{"compound": "tungsten mononitride", "space_group": "P6_3mc, No. 186", "system": "(10-10) surface, 10.0 Å film", "method": "PBE", "DOS within ~0.4 eV of EF [states/eV per atom]": 0.601}
{"compound": "A15 Zr3Sn", "space_group": "Pm-3n", "system": "Ge substituting for Sn, 12.5% Ge", "method": "PBEsol", "DOS within ~0.4 eV of EF [states/eV per atom]": 1.261}